Simulation summary

Task: estimate the TM result for Li3Te (Pm-3m) (remark: doubtful).
Answer: mean Fermi velocity 7.802 10⁵ m/s